First-principles data

Ta3Ga2, (100) film, about 10 Å thick
functional: DFT (LDA)
DOS near E$_{F}$ (about ±0.2 eV): 0.675 states/eV per atom

epsilon-gallium telluride, freestanding sheet, layer count 2
functional: PBE+D3(BJ)
cleaving energy: 0.32 J/m2

tetragonal LuOBiS$_{2}$ in P4/nmm, freestanding sheet, layer count 2
functional: r2SCAN+rVV10
E$_{vac}$ − E$_{CBM}$: 4.17 eV

C40 tantalum digermanide
functional: DFT-PBEsol
DOS near E$_{F}$ (about ±0.2 eV): 0.367 states/eV per atom

tetragonal ordered Sc$_{0.5}$Ga$_{0.25}$Al$_{0.25}$N in P4/mmm
functional: DFT-PBEsol
m$_{e}$*: 0.29 m_0

tetragonal titanium cobalt nickel silicide TiCoNiSi$_{2}$(100) surface in I$\bar{4}$m2, 3.6 Å thick layer
functional: DFT-PBEsol
mean nearest-neighbour distance: 2.176 angstrom
z$_{max}$ − z$_{min}$ of the slab's atomic positions: 3.292 angstrom
minimum interatomic distance: 2.167 angstrom

Nb2Cr2CN in P4mm, Zr substituting for Nb (next to 4 C and 1 N), 1 in 8
functional: DFT-PBEsol
DOS near E$_{F}$ (about ±0.4 eV): 0.490 states/eV per atom

cubic aluminum nitride(001) surface in Fm$\bar{3}$m, 6.1 Å thick layer
functional: DFT-r2SCAN
E$_{vac}$ − E$_{CBM}$: 1.26 eV
expt.: AlN (phase not stated): electron affinity 1.9 eV (clean surface, approximate)

orthorhombic sodium cobalt fluoride NaCoF$_{4}$ in Cmmm
functional: DFT-PBEsol
E$_{form}$: -2.12 eV per atom

triclinic aluminum indium gallium antimonide Al$_{3}$InGa$_{2}$Sb$_{6}$ in P1
functional: PET-OMAD-S (machine-learned potential)
polycrystalline shear modulus in the Voigt-Reuss-Hill approximation: 24.83 GPa
modulus of elasticity (Hill average): 63.70 GPa
largest normal-mode wavenumber at the simulation cell's Brillouin-zone center: 306.5 cm⁻¹
ΔE$_{mix}$ vs. Cc In$_{2}$GaSb$_{3}$ and Cc Al$_{2}$GaSb$_{3}$: 2.412 meV per atom
Hill-averaged Poisson ratio: 0.282
Vickers hardness (empirical model): 3.750 GPa

CdSnGe2Te2 in R3m, sheet, 1 layer
functional: PBE+D3(BJ)
E$_{form}$: 0.10 eV per atom

tetragonal ordered Mg$_{0.8}$Zn$_{0.2}$O(110) surface in I4/m, 9.4 Å thick layer
functional: DFT-PBE
remark: doubtful: it includes the strain energy of another functional's geometry
surface energy: 1.61 J/m2

monoclinic ordered Hf$_{0.5}$Ti$_{0.5}$Si$_{0.5}$Ge$_{0.5}$(010) surface in Pm, 12.9 Å thick layer
functional: MACE-MPA-0 (machine-learned potential)
surface energy: 1.66 J/m2

orthorhombic ordered Zr$_{0.2}$Ti$_{0.8}$N(001) surface in Immm, 22.7 Å thick layer
functional: SevenNet-l3i5 (machine-learned potential)
surface energy: 2.54 J/m2

orthorhombic hafnium tin oxide HfSn$_{3}$O$_{8}$ in C222, N atom occupying an O lattice site (NO) (site 3 of 3), dopant: N, 12.5%
functional: DFT-PBEsol
total spin magnetic moment of the cell: 1 μ_B
largest local spin magnetic moment μ$_{spin}$: 0.692 μ_B

AgCuAl2O4 in P-6m2
functional: PBE+D4
mean high-frequency relative permittivity: 5.672

cubic ordered LaMg$_{0.75}$Zn$_{0.25}$ in Im$\bar{3}$m, neutral Mg vacancy (VMg), supercell size: 32 atoms
functional: DFT-r2SCAN
DOS near E$_{F}$ (about ±0.4 eV): 1.006 states/eV per atom

tetragonal strontium titanium manganese oxide Sr$_{2}$TiMnO$_{6}$ in P4/mmm
functional: SevenNet-l3i5+D3(BJ) (machine-learned potential)
remark: not the ground state
average volume per atom: 11.6 Å³/atom

trigonal ordered Sn$_{0.5}$Ge$_{0.5}$ in P3m1, neutral Ge vacancy (VGe) (site 3 of 4), supercell size: 32 atoms
functional: DFT (LDA)
average outward displacement of the defect's nearest neighbors: -0.401 angstrom
largest displacement magnitude among host-lattice atoms: 0.752 angstrom

rhombohedral intermetallic Co$_{4}$Ag$_{3}$Pd in R$\bar{3}$m
functional: MACE-MPA-0 (machine-learned potential)
elastic stiffness coefficient c$_{44}$: 48.90 GPa
largest normal-mode wavenumber at the simulation cell's Brillouin-zone center: 244.3 cm⁻¹
Hill-averaged Poisson ratio: 0.327
isotropic aggregate V$_{P}$: 4.779 km/s
polycrystalline shear wave velocity: 2.424 km/s
elastic-constant Debye temperature T$_{D}$: 333.2 K

Li3CaMnN3 in R-3, Cu substituting for Ca, 1 in 4
functional: DFT-r2SCAN
remark: doubtful: the moment doesn't fit the electron count, so bands are partly filled on this k-mesh
total spin magnetic moment of the cell: 0.744 μ_B
largest local spin magnetic moment μ$_{spin}$: 1.939 μ_B

WMo3SeS5Te2 in Pm
functional: SevenNet-l3i5+D3(BJ) (machine-learned potential)
bulk elastic modulus: 58 GPa

Ti in Fm-3m, (110) surface, 8.6 Å film
functional: DFT-r2SCAN
surface energy: 2.01 J/m2
expt.: Ti (phase not stated): mean surface energy 1.69 J/m² (at melting point)

cubic CuGeAs in F$\bar{4}$3m, neutral As-on-Cu antisite defect (AsCu), relative to the pure elements, supercell of 24 atoms
functional: PET-OMAD-S (machine-learned potential)
formation energy E$_{f}$: 1.21 eV

monoclinic ordered BiSbSe$_{1.5}$Te$_{1.5}$ in C2/m
functional: MACE-MPA-0 (machine-learned potential)
bulk elastic modulus: 22 GPa

tetragonal intermetallic Hf$_{2}$Pd(110) surface in I4/mmm, 6.9 Å thick layer
functional: DFT-PBE
work function φ: 3.88 eV

TiS2 in P-3m1, sheet, 4 layers
functional: PBE+D3(BJ)
cleaving energy: 0.56 J/m2

monoclinic tantalum niobium tungsten sulfide TaNbWS$_{6}$ in Cm
functional: r2SCAN+D3(BJ)-ATM
remark: doubtful: it includes the strain energy of another functional's geometry
E$_{form}$: -1.19 eV per atom

trigonal Sn$_{2}$GeSeTe$_{2}$ in P3m1
functional: HSE06@PBE
remark: doubtful: the step to a band edge, which was taken from another method's bands, may not hold here
calculated E$_{gap}$: 0.15 eV

rhombohedral ordered CdS$_{0.6}$Se$_{0.4}$ in R3m, neutral Se vacancy (VSe) (site 1 of 2), supercell size: 30 atoms
functional: PBEsol+D3
calculated widest gap in the density of states around E$_{F}$: 1.073 eV
calculated E$_{gap}$ (HOMO-LUMO): 1.073 eV

triclinic ordered Ge$_{0.75}$Si$_{0.25}$ in P$\bar{1}$, neutral Ge vacancy (VGe) (next to 2 Ge and 2 Si), supercell of 32 atoms, under silicon-rich conditions
functional: rev-vdW-DF2
remark: doubtful: it includes the strain energy of another functional's geometry
formation energy E$_{f}$: 2.55 eV

trigonal calcium aluminum arsenide CaAlAs in P3m1
functional: vdW-DF-cx
DOS near E$_{F}$ (about ±0.4 eV): 0.108 states/eV per atom